DFT (r2SCAN) predicts that SrY2S4 [Pnma] has a magnetic moment per atom of 0.00 μB per atom.